| Formula | Space group | Case | Theory | Remark | Highest Γ-point phonon frequency [cm⁻¹] |
|---|---|---|---|---|---|
| Nb-Al compound NbAl | Fd-3m | on the lattice of WAl | HSE12 | without LO-TO splitting | 369 |
| hydrogen | P63/mmc | - | r2SCAN+D3(BJ) | without LO-TO splitting | 4429 |
| Ca2MgAsSb | Cmc21 | - | GGA-PBEsol | without LO-TO splitting | 279 |
| V-Tl compound V2Tl | I4/mmm | on the lattice of Nb2Tl | MACE-MPA-0 (machine-learned potential) | without LO-TO splitting | 187 |
| HfVSi2O7 | C2 | at 1.5 GPa | HSE | without LO-TO splitting | 1200 |
| scandium carbide (Sc3C2) | P-3m1 | - | HSE | without LO-TO splitting | 630 |
| LaCuMnGe2 | I-4m2 | - | GGA-PBEsol | without LO-TO splitting | 255 |
| RuGe2 | Pnnm | on the lattice of PtGe2 | GGA-PBEsol | without LO-TO splitting | 352 |
| RbZn2BO3Cl2 | R32 | at 1.5 GPa | GGA-PBEsol | without LO-TO splitting | 1264 |
| CaCu2Sn2 | C2/m | - | HSE | without LO-TO splitting | 213 |
| Pt3Cu2 | R-3m | at 4 GPa | r²SCAN | without LO-TO splitting | 251 |
| HgAlPSe | R3m | - | GGA-PBEsol | without LO-TO splitting | 406 |
| W-Ni compound WNi3 | Pm-3n | - | GGA-PBEsol | without LO-TO splitting | 422 |
| Ti4Ni4In2BiSb | I-4 | - | GGA-PBEsol | without LO-TO splitting | 263 |
| CaCo2SiGa | I4mm | - | HSE | without LO-TO splitting | 424 |
| YPb2SbO6 | C2/m | +4.5% shear strain between [001] and [010] | vdW-DF2 | without LO-TO splitting | 662 |